Q: What does r2SCAN+rVV10 give for a surface O atom (bonded to 3 Mo, and to Zr of the adsorbate; 0.1 Å above the adsorbate-free surface's top heavy atom; one of 2 alike) beside intact adsorbed ZrCp(NMe2)3 on Mo(110)-(2×1) with 0.5 ML of O in threefold hollow sites (adsorbed at a surface density of 0.89 × 10¹⁴ per cm²) (remark: at best metastable, as a reacted form is lower)?
A: The shortest O–Mo bond is 2.07 Å, the max. O-Mo bond distance is 2.10 Å and the distance from surface O to the bonded Zr atom of the adsorbate is 2.16 Å.